{"formula": "glassy InGaZnO4", "case": "O atom (bonded to 2 Ga and 2 Zn; to 1 Ga and 2 Zn without the defect; 3.22 Å from the defect) at an O vacancy (charge +2; the missing O was bonded to 3 In and 1 Ga; nearest metals Ga at 2.1 Å, In at 2.3 Å, In at 2.4 Å, In at 2.5 Å and Zn at 3.1 Å)", "xc": "HSE06 on r2SCAN geometries", "remark": "such values missed their lab check; a learned potential made the glass; includes a lasting rearrangement of the glass", "quadrupole coupling C_Q of ¹⁷O [MHz]": 3.32}